ωB97M-V//ωB97X-D3(BJ) predicts that gaseous PdCp⁻ (rearranged, anion of: (cyclopentadienyl)palladium) has a spin multiplicity of the ground state of 1.
ωB97M-V//ωB97X-D3(BJ) predicts that gaseous CuO⁺ (cation of: copper monoxide) has a spin multiplicity of the ground state of 3.
ωB97M-V//ωB97X-D3(BJ) predicts that gaseous BH(OiPr)⁻ (anion of: hydrido(isopropoxo)boron) has a spin multiplicity of the ground state of 1.
ωB97M-V//ωB97X-D3(BJ) predicts that gaseous IrO3⁺ (cation of: iridium trioxide) has a spin multiplicity of the ground state of 1.
ωB97M-V//ωB97X-D3(BJ) gives gaseous VBr2⁻ (anion of: vanadium dibromide) a spin multiplicity of the ground state of 5.
ωB97M-V//ωB97X-D3(BJ) predicts that gaseous OsF⁺ (cation of: osmium monofluoride) has a spin multiplicity of the ground state of 5.
ωB97M-V//ωB97X-D3(BJ) predicts that gaseous BiMe2⁻ (anion of: dimethylbismuth) has a spin multiplicity of the ground state of 1.
ωB97M-V//ωB97X-D3(BJ) predicts that gaseous MoCp2(OH)⁻ (anion of: bis(cyclopentadienyl)(hydroxo)molybdenum) has a spin multiplicity of the ground state of 1.
ωB97M-V//ωB97X-D3(BJ) predicts that gaseous Al(iPr)2⁻ (anion of: diisopropylaluminium) has a spin multiplicity of the ground state of 1.
ωB97M-V//PBE0-D3(BJ) gives gaseous Pt(CH3)3Cp a ground-state spin multiplicity of 1.
ωB97M-V//ωB97X-D3(BJ) gives gaseous RuH(CO)4⁻ (anion of: tetracarbonylhydridoruthenium) a spin multiplicity of the ground state of 1.
ωB97M-V//ωB97X-D3(BJ) predicts that gaseous MnO⁻ (anion of: manganese monoxide) has a spin multiplicity of the ground state of 5.